WC run on BaCoOS (Cmcm), +0.75% uniaxial strain along [010] finished: net magnetic moment μ = 0.72 μ_B/atom
PBE+U run on FeO6ScSr3 (R-3c) finished: net magnetic moment μ = 0.00 μ_B/atom
PBE run on Co4Fe5Ni3Pt2 (P4mm), -1.5% uniaxial strain along [001] finished: net magnetic moment μ = 1.68 μ_B/atom
r2SCAN run on Cr2F3O9V4 (Amm2) finished: net magnetic moment μ = 0.61 μ_B/atom